First-principles data

Formula & Symmetry & System & Functional & Remark & Result \\
\hline
Al$_{2}$O$_{3}$ (amorphous, 7.2 surface OH per nm²) & - & surface O atom (bonded to H and 2 Al; donating an H bond to O; 2.5 Å below the adsorbate-free surface's top heavy atom) beside intact adsorbed SiH2Cl2, areal coverage of 0.90 per square nanometer & r²SCAN on r²SCAN+rVV10 geometries & one small patch, and a learned potential made the glass; the surface is metastable, as it has a lower form; a bond of the surface opens & Bader effective charge of oxygen in the ground state -1.56 e; Bader charge on O in the core-hole state, including the charge of the hole -0.92 e \\
alpha-quartz SiO2 & P3221 & P on Si's site next to interstitial O, charge -1 & r2SCAN & - & Bader atomic charge at a single O site (distance to defect centre: 3.6 Å) -1.61 e; Bader atomic charge at a single O site (distance to defect centre: 3.7 Å) -1.60 e; Bader atomic charge at a single Si site (distance to defect centre: 4.6 Å) 3.22 e \\
baddeleyite-type hafnium dioxide & - & (O$_{\mathrm{i}}$ + H$_{\mathrm{i}}$) complex, charge -1, atom: O with 3 Hf at 2.08 to 2.11 Å and 3 O at 2.29 to 2.61 Å, 2.3 Å from the defect & r2SCAN & - & ground-state partial charge on oxygen from Bader analysis -1.27 e; change in O Bader charge relative to the perfect crystal 0.02 e \\